Computed values

When a neutral vacant hydrogen site (Va_H) (site 1 of 2) in AcFeH₆Na (No. 156) (simulation box of 27 atoms) is calculated with r²SCAN, the mean outward shift of the defect site's first shell of neighbours is 0.030 Å and the largest shift of a host atom is 0.157 Å. When a neutral vacant oxygen site (Va_O) (site 1 of 2) in O₅Sr₂Ti₂ (No. 123) (simulation box of 36 atoms) is calculated with r²SCAN, the mean outward shift of the defect site's first shell of neighbours is 0.077 Å and the largest shift of a host atom is 0.077 Å. We ran r²SCAN on a neutral vacant rhodium site (Va_Rh) (4-fold site) in GaRh₅S₈ (No. 119) (simulation box of 28 atoms) and found that its mean outward shift of the defect site's first shell of neighbours is 0.065 Å and its largest shift of a host atom is 0.066 Å. When a neutral vacant carbon site (Va_C) (next to 6 Hf) in C₂Hf₃N₂Ti (No. 12) (simulation box of 48 atoms) is calculated with r²SCAN, the mean outward shift of the defect site's first shell of neighbours is 0.091 Å and the largest shift of a host atom is 0.098 Å. We ran r2SCAN+D3(BJ) on a neutral vacant molybdenum site (Va_Mo) (site 1 of 3) in Mo₃Re₂S₁₀ (No. 8) (simulation box of 30 atoms) and found that its mean outward shift of the defect site's first shell of neighbours is 0.018 Å and its largest shift of a host atom is 0.296 Å. We ran PBEsol on a neutral vacant vanadium site (Va_V) in GdMn₃O₁₂V₄ (No. 204) (simulation box of 40 atoms) and found that its mean outward shift of the defect site's first shell of neighbours is 0.138 Å and its largest shift of a host atom is 0.360 Å. When a neutral Ga vacancy (site 2 of 4) in Ga2TeSe (P-1) (32-atom cell) is calculated with rVV10, the mean outward shift of the defect site's first shell of neighbours is -0.270 Å and the largest shift of a host atom is 1.376 Å. We ran r²SCAN on a neutral vacant lanthanum site (Va_La) in Cu₂LaO₂Te₂Y (No. 99) (simulation box of 32 atoms) and found that its mean outward shift of the defect site's first shell of neighbours is 0.185 Å and its largest shift of a host atom is 0.186 Å. When a neutral Hg-on-Te antisite (site 3 of 4) in Hg2ZnSTe2 (Cm) (36-atom cell) is calculated with PBEsol, the mean outward shift of the defect site's first shell of neighbours is -0.111 Å and the largest shift of a host atom is 1.329 Å. When a neutral vacant oxygen site (Va_O) in Ba₃OSn (No. 74) (simulation box of 30 atoms) is calculated with r²SCAN, the mean outward shift of the defect site's first shell of neighbours is 0.140 Å and the largest shift of a host atom is 0.166 Å. We ran r²SCAN on a neutral vacant sulfur site (Va_S) (next to 1 Sn and 2 Zr) in MoS₈SnZr₂ (No. 12) (simulation box of 24 atoms) and found that its mean outward shift of the defect site's first shell of neighbours is 0.136 Å and its largest shift of a host atom is 0.383 Å. When neutral antisite niobium on the iron sublattice (Nb_Fe) in FeGaNbNi (No. 216) (simulation box of 32 atoms) is calculated with PBEsol (remark: doubtful), the mean outward shift of the defect site's first shell of neighbours is 0.081 Å and the largest shift of a host atom is 0.097 Å. When a neutral vacant hafnium site (Va_Hf) in ordered Hf₀.₂₅Ti₀.₇₅Si (No. 26) (simulation box of 32 atoms) is calculated with r²SCAN, the mean outward shift of the defect site's first shell of neighbours is -0.119 Å and the largest shift of a host atom is 0.158 Å. We ran r²SCAN on neutral antisite phosphorus on the aluminum sublattice (P_Al) (next to 3 As and 1 P) in Al₃As₂GaP₂ (No. 160) (simulation box of 32 atoms) and found that its mean outward shift of the defect site's first shell of neighbours is 0.034 Å and its largest shift of a host atom is 0.066 Å. When neutral antisite lanthanum on the aluminum sublattice (La_Al) (5-fold site) in Ag₄Al₃La₂Zn (No. 21) (simulation box of 30 atoms) is calculated with PBEsol, the mean outward shift of the defect site's first shell of neighbours is 0.316 Å and the largest shift of a host atom is 0.389 Å. When a neutral vacant silver site (Va_Ag) (5-fold site) in Ag₂CuO₄P (No. 1) (simulation box of 32 atoms) is calculated with r²SCAN, the mean outward shift of the defect site's first shell of neighbours is 0.009 Å and the largest shift of a host atom is 0.197 Å. We ran r²SCAN on a neutral vacant hafnium site (Va_Hf) (site 1 of 3) in C₇Hf₆Nb (No. 166) (simulation box of 42 atoms) and found that its mean outward shift of the defect site's first shell of neighbours is 0.116 Å and its largest shift of a host atom is 0.122 Å. When a neutral vacant carbon site (Va_C) (next to 6 Ti) in C₄TaTi₇ (No. 160) (simulation box of 24 atoms) is calculated with r²SCAN, the mean outward shift of the defect site's first shell of neighbours is 0.029 Å and the largest shift of a host atom is 0.083 Å. We ran r²SCAN on a neutral vacant indium site (Va_In) (site 2 of 2) in GaIn₂N₈Sc₅ (No. 8) (simulation box of 32 atoms) and found that its mean outward shift of the defect site's first shell of neighbours is 0.063 Å and its largest shift of a host atom is 0.134 Å. When a neutral vacant nitrogen site (Va_N) (next to 2 In, 3 Sc and 1 Y) in In₂N₆Sc₃Y (No. 38) (simulation box of 24 atoms) is calculated with r²SCAN, the mean outward shift of the defect site's first shell of neighbours is 0.003 Å and the largest shift of a host atom is 0.203 Å. We ran HSE06 on a neutral O vacancy (site 3 of 4) in MgZrGe2O7 (C2) (33-atom cell) and found that its mean outward shift of the defect site's first shell of neighbours is -0.413 Å and its largest shift of a host atom is 0.414 Å. When a neutral vacant hafnium site (Va_Hf) (site 1 of 5) in Al₃Hf₁₂Sn (No. 123) (simulation box of 32 atoms) is calculated with r²SCAN, the mean outward shift of the defect site's first shell of neighbours is -0.043 Å and the largest shift of a host atom is 0.106 Å. We ran r²SCAN on a neutral vacant tantalum site (Va_Ta) in O₆ScTaZr (No. 102) (simulation box of 36 atoms) and found that its mean outward shift of the defect site's first shell of neighbours is 0.282 Å and its largest shift of a host atom is 0.842 Å. When a neutral vacant sulfur site (Va_S) (site 1 of 2) in In₃SSeTe (No. 156) (simulation box of 36 atoms) is calculated with r2SCAN+D3(BJ), the mean outward shift of the defect site's first shell of neighbours is -0.291 Å and the largest shift of a host atom is 0.294 Å. We ran r²SCAN on a neutral Ru vacancy (12-fold site) in YRu6P4 (P-6m2) (33-atom cell) and found that its mean outward shift of the defect site's first shell of neighbours is -0.013 Å and its largest shift of a host atom is 0.081 Å. When a neutral vacant copper site (Va_Cu) (site 1 of 2) in CaCu₆Mg₆ (No. 12) (simulation box of 26 atoms) is calculated with r²SCAN, the mean outward shift of the defect site's first shell of neighbours is -0.011 Å and the largest shift of a host atom is 0.327 Å. When a neutral vacant tellurium site (Va_Te) in Ag₃Te (No. 221) (simulation box of 32 atoms) is calculated with r²SCAN, the mean outward shift of the defect site's first shell of neighbours is -0.142 Å and the largest shift of a host atom is 0.142 Å. When a neutral vacant barium site (Va_Ba) (3-fold site) in AgBa₂Sr (No. 160) (simulation box of 28 atoms) is calculated with r²SCAN, the mean outward shift of the defect site's first shell of neighbours is -1.117 Å and the largest shift of a host atom is 1.136 Å. We ran PBEsol on a neutral vacant tin site (Va_Sn) in Ag₂Ba₅Sn (No. 69) (simulation box of 32 atoms) and found that its mean outward shift of the defect site's first shell of neighbours is 0.094 Å and its largest shift of a host atom is 0.324 Å. When a neutral Rh vacancy in Ti2Rh (Cmcm) (36-atom cell) is calculated with r²SCAN (remark: doubtful: the result may have an error that comes from the set-up or the analysis), the mean outward shift of the defect site's first shell of neighbours is -0.113 Å. When a neutral vacant scandium site (Va_Sc) (13-fold site) in PtSc₆Sn₂ (No. 157) (simulation box of 27 atoms) is calculated with r²SCAN, the mean outward shift of the defect site's first shell of neighbours is -0.047 Å and the largest shift of a host atom is 0.415 Å. We ran r²SCAN on a neutral Ge-on-Rh antisite in SrPdRhGe2 (P4/nmm) (30-atom cell) and found that its mean outward shift of the defect site's first shell of neighbours is 0.087 Å and its largest shift of a host atom is 0.089 Å.